Computed values

barium indium tin hydride BaInSnH [P3m1] by PBEsol → formation enthalpy -0.52 eV/atom
Zr3Au2Ga [P4/mmm] by PET-OMat-S (machine-learned potential) → formation enthalpy -0.54 eV/atom
NbPSiW [Imm2] by r²SCAN → formation enthalpy -0.55 eV/atom
Pb₃STe₃Zn [R3m] by PBEsol → formation enthalpy -0.24 eV/atom
Ca3PF3 [P21/m] by HSE06 → formation enthalpy -2.93 eV/atom
ordered Sr₀.₅Ca₀.₅S [R3̄m] by r²SCAN → formation enthalpy -2.45 eV/atom
hafnium germanide Hf₃Ge [Pm3̄m] by vdW-DF-C09 (remark: doubtful: it includes the strain energy of another functional's geometry) → formation enthalpy -0.32 eV/atom
magnesium orthotitanate [P3̄m1] by LDA → formation enthalpy -3.00 eV/atom; vs expt.: Mg2TiO4 (Fd-3m): formation enthalpy -3.2046 eV/atom (298 K)
K3In2I5 [I4/mmm] by PBEsol → formation enthalpy -1.19 eV/atom
N₂SeZr₂ [P3̄m1] by r2SCAN+rVV10 (remark: doubtful: it includes the strain energy of another functional's geometry) → formation enthalpy -1.97 eV/atom
intermetallic MgTi [P6̄m2] by optB88-vdW → formation enthalpy 0.06 eV/atom
CaPbGa2O5 [Cm] by WC (remark: doubtful: it includes the strain energy of another functional's geometry) → formation enthalpy -1.91 eV/atom